Formula & Case & Functional & Remark & Average Bader charge on the bonded Si neighbours prior to recoil [e] \\
\hline
Si0.5Ge0.5(100)-(2×1), with one H on each dimer atom, then modified (H replaced by Cl: 3.3 per nm²) & recoil ejection of Cl from the surface, kick along the outward normal to the Cl atom, which has 1 Cl-Si bond to the surface and is outermost, 1.22 nm² cell at 0 K & r2SCAN & Bader's method divides the host's own bonds unreliably & 0.95 \\